DFT results

Formula; Symmetry; Case; Theory; Remark; γ_surf [J/m^2]
KZnSb; P63/mmc; (11-20) surface, 9.0 Å film; DFT-HSE06; -; 0.4
Ag1 Ga1 Zn2; P4/mmm, no. 123; (110) facet, 7.2 Å film; DFT (LDA); doubtful: it includes the strain energy of another functional's geometry; 0.7